Computed values

1. amorphous SiO2 with 4.1 OH per nm², reaction O-H* + MoCl5 → O-MoCl4* + HCl at a full inhibitor layer of CF3COOH (bound by CF3COOH + OH* → C2O2F3* + H2O; 3.4 per nm²), 1.45 nm² cell, gas at 10 Pa: transition-state theory on HSE06-D3(BJ)//r2SCAN+rVV10 (remark: not checked against measurements; a higher saddle may lie on the way; one patch of a glass that a learned potential made; the slab has a lower form; with estimated vibrations) log10(r<sub>net</sub> / s⁻¹) per site at 250 °C, competing reactions neglected -20.7, log10(r<sub>net</sub> / s⁻¹) per site at 400 °C, competing reactions neglected -16.2, log10(r<sub>net</sub> / s⁻¹) per site at 550 °C, competing reactions neglected -13.3